Computed values

Task: estimate the r2SCAN+rVV10 result for LiAg3Si2O6 in Pca21 (temperature: 150).
Answer: lattice thermal conductivity along c at 150 K by the Boltzmann equation in r2SCAN 1.37 W/(m K)